Simulation summary

PBEsol predicts that intermetallic CoFe (R-3m) has a calculated band-gap energy of 0.00 eV. In the lab, CoFe (phase not stated) shows a band gap of 0 eV (metallic, no gap). r2SCAN predicts that LuGe<sub>2</sub>TaO<sub>6</sub> (Fm-3m) (remark: doubtful) has a hole effective mass m<sub>h</sub>* harmonically averaged over directions of 1.624 m_0. LDA gives an isolated sheet of BiSbTe<sub>3</sub> a lowest Γ-point phonon frequency excluding acoustic modes (imaginary reported as negative) of 43.73 1/cm. GW (G₀W₀@PBE) gives 4H-carborundum (+1% uniaxial strain along [0001]) a calculated lowest direct band-gap energy E<sub>dir</sub> of 4.282 eV. In the lab, unstrained SiC (3C, F-43m) shows a smallest direct gap of 6.0 eV (298 K). PET-OMat-S (machine-learned potential) predicts that the cesium gold aluminum iodide Cs<sub>2</sub>AuAlI<sub>6</sub> (P4/mmm) has an atomic volume of 41.2 Å³ per atom. SevenNet-l3i5+D3(BJ) (machine-learned potential) gives ordered InTe<sub>0.25</sub>Se<sub>0.25</sub>S<sub>0.5</sub> (P3m1) a bulk elastic modulus of 30 GPa. optB88-vdW predicts that corundum divanadium trioxide (R-3c) (remark: not the ground state) has a N(E) within ~0.2 eV of E<sub>F</sub> of 0.874 states/eV per atom and a largest on-site spin moment of 1.191 μ_B. Experiment gives it an ordered moment of 1.2 μB (for V). PBEsol+D3 predicts that ordered GaTe<sub>0.5</sub>Se<sub>0.5</sub> (R3m) (-1.5% biaxial strain in the (0001) plane) has a ΔE vs. the undeformed cell of 3.774 meV atom⁻¹ and an average in-plane stress (σ<sub>xx</sub> + σ<sub>yy</sub>)/2 (tensile > 0) of -1.486 GPa.